r2SCAN+rVV10 with HSE06 band edges gives Co substituting for Au (Co$_{\mathrm{Au}}$) in K$_3$Au$_3$Sb$_2$ (space group R$\bar{3}$m) a number of unpaired spins in charge state +1 of 3 and a number of unpaired spins in charge state 0 of 2. r2SCAN with HSE06 band edges predicts that the W self-interstitial (W$_{\mathrm{i}}$) in ZnWN$_2$ (space group P6$_3$/mmc) (remark: further charges may be stable) has a number of unpaired spins in charge state +2 of 0.00, a number of unpaired spins in charge state +1 of 1 and a number of unpaired spins in charge state 0 of 0.00.